First-principles data

| Crystal | Symmetry | Case | Functional | Volume [Å³/atom] |
|---|---|---|---|---|
| copper zinc tin oxide (CuZnSn₂O₆) | R3 | under an applied pressure of 16 GPa | GGA-PBE | 10.8 |
| gallium aluminum nitride (GaAlN₂) | P3m1 | -1% axial strain in the [0001] direction | PET-OMat-S+D3(BJ) (machine-learned potential) | 10.9 |